Simulation summary

crystal  space group  system  functional  mean atomic volume [Å³/atom]
PtPdS<sub>4</sub>  P2/m, #10  -  rev-vdW-DF2  17.6
SrAl<sub>2</sub>HfO<sub>6</sub>  R32, #155  -  r2SCAN meta-GGA  10.2
AsBrCr2  P3m1  at 4 GPa  rVV10  19.4
ZnCdSi2O6  Cm  -  DFT (PBEsol)  9.6